According to DFT-r2SCAN, Sc2RhGa2 (P4/mbm) has a perceptual lightness L* of 76, a colour parameter a* of 0.00, a CIELAB b* of 2 and a C*ab of 2. According to DFT-r2SCAN, orthorhombic Au2GaBi (Pmmn) has a perceptual lightness L* of 90, a colour parameter a* of 0.00, a CIELAB b* of 4 and a C*ab of 4. At the DFT-r2SCAN level, tetragonal Cu3Ag (P4/nmm) shows a perceptual lightness L* of 87, a colour parameter a* of 2, a CIELAB b* of 6 and a C*ab of 7. According to DFT-r2SCAN, hexagonal LaIr4Ga6 (P-6m2) has a perceptual lightness L* of 81, a colour parameter a* of 0.00, a CIELAB b* of 5 and a C*ab of 5. At the DFT-r2SCAN level, Nb4VNi4P4 (I4/m) shows a perceptual lightness L* of 77, a colour parameter a* of 1, a CIELAB b* of 2 and a C*ab of 2. At the DFT-r2SCAN level, monoclinic RhPd3Sn4 (Pm) shows a perceptual lightness L* of 79, a colour parameter a* of 0.00, a CIELAB b* of 3 and a C*ab of 3. At the DFT-r2SCAN level, hexagonal Hf6PdGe2 (P-62m) shows a perceptual lightness L* of 78, a colour parameter a* of 2, a CIELAB b* of 4 and a C*ab of 4. At the DFT-r2SCAN level, hexagonal LaNi3PdB (P6/mmm) shows a perceptual lightness L* of 80, a colour parameter a* of -5, a CIELAB b* of 3 and a C*ab of 6. According to DFT-r2SCAN, rhombohedral Sc2Zn16Sn (R3m) has a perceptual lightness L* of 83, a colour parameter a* of 0.00, a CIELAB b* of -5 and a C*ab of 5. At the DFT-r2SCAN level, tetragonal Sr2PdZn7 (P-4m2) shows a perceptual lightness L* of 89, a colour parameter a* of -1, a CIELAB b* of 10 and a C*ab of 10. According to DFT-r2SCAN, tetragonal Ti5Si2Bi (I4/mcm) has a perceptual lightness L* of 75, a colour parameter a* of 0.00, a CIELAB b* of 5 and a C*ab of 5. According to DFT-r2SCAN, tetragonal Ca2Cu3AuGe4 (P-4m2) has a perceptual lightness L* of 80, a colour parameter a* of 5, a CIELAB b* of 24 and a C*ab of 25. According to r2SCAN+rVV10, tetragonal Ca2BiAs (P4/mmm) has a perceptual lightness L* of 83, a colour parameter a* of -2, a CIELAB b* of 31 and a C*ab of 31. According to DFT-r2SCAN, PrZnGa (P63/mmc) has a perceptual lightness L* of 71, a colour parameter a* of 2, a CIELAB b* of 6 and a C*ab of 6. According to DFT-r2SCAN, ScMgZr2C (P4/mmm) has a perceptual lightness L* of 75, a colour parameter a* of -4, a CIELAB b* of 2 and a C*ab of 5. At the DFT-r2SCAN level, tetragonal Pd15Sn4Te (P4/mmm) shows a perceptual lightness L* of 85, a colour parameter a* of -1, a CIELAB b* of 3 and a C*ab of 3.